Simulation summary

At the DFT (r2SCAN) level, Pt2Cu7 [Immm] shows a B0 of 182 GPa.
According to DFT (PBEsol), IrYGe2 [Cmcm, orthorhombic] has a B0 of 122 GPa.
At the optB88-vdW level, RbKCdTe [F-43m] shows a B0 of 19 GPa.
At the DFT (r2SCAN) level, InPd2RuMg3Ge2 [Amm2, orthorhombic] shows a B0 of 105 GPa.
At the SevenNet-0 (machine-learned potential) level, Al4Co4CaSrN8 [P1, triclinic] shows a B0 of 114 GPa.
At the PET-OMat-S (machine-learned potential) level, NiRhV2 [P4/mmm, tetragonal] shows a B0 of 202 GPa.
At the DFT (PBEsol) level, AuBi [P63/mmc] shows a B0 of 91 GPa.
According to DFT (PBEsol), PtCo3Al4 [P4/mmm] has a B0 of 197 GPa.
At the PET-OMat-S (machine-learned potential) level, CuNa2NiO4 [P2/m, monoclinic] shows a B0 of 105 GPa.
According to SevenNet-0 (machine-learned potential), Zr6CBi [R-3, rhombohedral] (keeping the Zr6CSb lattice) has a B0 of 78 GPa.
At the SevenNet-l3i5 (machine-learned potential) level, Al2TaZr3C2 [P-3m1, trigonal] shows a B0 of 133 GPa.
According to DFT (PBEsol), Cd6Au [R-3] has a B0 of 53 GPa.